First-principles data

HSE predicts that the polar Pca2₁ phase of Hf<sub>0.5</sub>Zr<sub>0.5</sub>O<sub>2</sub> with 6.25 cat.% Y and Cl on 3.12% of anion sites (0 GPa, Hf<sub>15</sub>Zr<sub>15</sub>Y<sub>2</sub>O<sub>62</sub>Cl<sub>2</sub> quasirandom supercell, single configuration) (remark: not checked against measurements) has a tr(ε<sub>∞</sub>)/3 of 4.54.
LDA predicts that calcium and tantalum co-doped HfO<sub>2</sub>, monoclinic P21/c polymorph, 6.25% and 12.5% of cation sites respectively (0 GPa, Hf<sub>26</sub>Ta<sub>4</sub>Ca<sub>2</sub>O<sub>64</sub> quasirandom supercell, single configuration) (remark: not checked against measurements) has a tr(ε<sub>∞</sub>)/3 of 5.05.
r2SCAN+rVV10 predicts that polar orthorhombic (Pca21) Hf0.5Zr0.5O2 with Se on 1.56% of the anion sites (stress-free, one quasi-random Hf16Zr16O63Se cell) (remark: not checked against measurements) has a tr(ε<sub>∞</sub>)/3 of 5.03.
LDA gives polar Pca2₁ HfO<sub>2</sub> with cation-site fractions of 3.12% Sr and 6.25% Ta (0 GPa, Hf<sub>29</sub>Ta<sub>2</sub>SrO<sub>64</sub> quasirandom supercell, single configuration) (remark: not checked against measurements) a tr(ε<sub>∞</sub>)/3 of 5.20.
LDA gives tetragonal P42/nmc HfO<sub>2</sub> with C occupying 3.12% of anion sites and compensating V_O on 3.12% of O sites (Hf<sub>32</sub>C<sub>2</sub>O<sub>60</sub> periodic cell, no epitaxial constraint, relaxed lattice) (remark: not checked against measurements; the tetragonal cell is distorted, and is tetragonal only on average) a tr(ε<sub>∞</sub>)/3 of 5.47.
r2SCAN+rVV10 predicts that the polar Pca2₁ phase of HfO<sub>2</sub> with 3.12 cat.% La and H on 1.56% of anion sites (0 GPa, Hf<sub>31</sub>LaO<sub>63</sub>H quasirandom supercell, single configuration) (remark: not checked against measurements) has a tr(ε<sub>∞</sub>)/3 of 4.74.
HSE predicts that Sc+Mo co-substituted Hf<sub>0.5</sub>Zr<sub>0.5</sub>O<sub>2</sub> with the tetragonal P42/nmc structure (cation-site fractions: 12.5% Sc, 6.25% Mo) (0 GPa, Hf<sub>13</sub>Zr<sub>13</sub>Sc<sub>4</sub>Mo<sub>2</sub>O<sub>64</sub> quasirandom supercell, single configuration) (remark: not checked against measurements; the tetragonal cell is distorted, and is tetragonal only on average) has a tr(ε<sub>∞</sub>)/3 of 4.63.
HSE gives aluminum-doped monoclinic ZrO<sub>2</sub> (P21/c) with a dopant cation fraction of 12.5%, compensating oxygen vacancies at a site fraction of 3.12% and the dopants filling neighboring cation planes one by one along the polar phase's c direction (Zr<sub>28</sub>Al<sub>4</sub>O<sub>62</sub> periodic cell, no epitaxial constraint, relaxed lattice) (remark: not checked against measurements; the monoclinic phase is strongly distorted) a tr(ε<sub>∞</sub>)/3 of 4.29.
GGA-PBEsol predicts that vacancy-compensated Ca-doped Pca2₁ Hf<sub>0.75</sub>Zr<sub>0.25</sub>O<sub>2</sub>, Ca on 6.25% of cation sites and vacancies on 3.12% of O sites (0 GPa, Hf<sub>23</sub>Zr<sub>7</sub>Ca<sub>2</sub>O<sub>62</sub> quasirandom supercell, single configuration) (remark: not checked against measurements) has a tr(ε<sub>∞</sub>)/3 of 5.08.
r2SCAN+rVV10 predicts that Ho-substituted m-phase Hf<sub>0.5</sub>Zr<sub>0.5</sub>O<sub>2</sub> (P21/c) with a Ho cation fraction of 12.5% and a compensating O-vacancy fraction of 3.12% (0 GPa, Hf<sub>14</sub>Zr<sub>14</sub>Ho<sub>4</sub>O<sub>62</sub> quasirandom supercell, single configuration) (remark: not checked against measurements) has a tr(ε<sub>∞</sub>)/3 of 4.60.
HSE gives polar Pca2₁ ZrO<sub>2</sub> with cation-site fractions of 6.25% Zn and 6.25% W (0 GPa, Zr<sub>28</sub>Zn<sub>2</sub>W<sub>2</sub>O<sub>64</sub> quasirandom supercell, single configuration) (remark: not checked against measurements) a tr(ε<sub>∞</sub>)/3 of 4.71.
HSE predicts that tetragonal (P42/nmc) HfO<sub>2</sub>:Ho with Ho at a cation-site fraction of 18.8% and compensating V_O at an O-site fraction of 4.69% (0 GPa, Hf<sub>26</sub>Ho<sub>6</sub>O<sub>61</sub> quasirandom supercell, single configuration) (remark: not checked against measurements; the tetragonal cell is distorted, and is tetragonal only on average; nearer to cubic than to tetragonal) has a tr(ε<sub>∞</sub>)/3 of 4.31.
r2SCAN+rVV10 predicts that polar Pca2₁ Hf<sub>0.5</sub>Zr<sub>0.5</sub>O<sub>2</sub> with cation-site fractions of 6.25% Y and 3.12% W (0 GPa, Zr<sub>15</sub>Hf<sub>14</sub>Y<sub>2</sub>WO<sub>64</sub> quasirandom supercell, single configuration) (remark: not checked against measurements) has a tr(ε<sub>∞</sub>)/3 of 4.92.
r2SCAN+rVV10 predicts that yttrium and vanadium co-doped Hf<sub>0.5</sub>Zr<sub>0.5</sub>O<sub>2</sub>, monoclinic P21/c polymorph, 9.38% and 9.38% of cation sites respectively (0 GPa, Hf<sub>13</sub>Zr<sub>13</sub>Y<sub>3</sub>V<sub>3</sub>O<sub>64</sub> quasirandom supercell, single configuration) (remark: not checked against measurements) has a tr(ε<sub>∞</sub>)/3 of 4.97.
GGA-PBEsol gives polar o-phase ZrO<sub>2</sub> (Pca21, No. 29) with anion-site fractions of 1.56% N and 1.56% H (Zr<sub>32</sub>O<sub>62</sub>NH periodic cell, no epitaxial constraint, relaxed lattice) (remark: not checked against measurements) a tr(ε<sub>∞</sub>)/3 of 5.60.
LDA gives Hf<sub>0.25</sub>Zr<sub>0.75</sub>O<sub>2</sub> in the tetragonal P42/nmc phase with 6.25% titanium substitution on the cation sublattice (0 GPa, Zr<sub>23</sub>Hf<sub>7</sub>Ti<sub>2</sub>O<sub>64</sub> quasirandom supercell, single configuration) (remark: not checked against measurements; the cell is held, and may deform if free) a tr(ε<sub>∞</sub>)/3 of 5.59.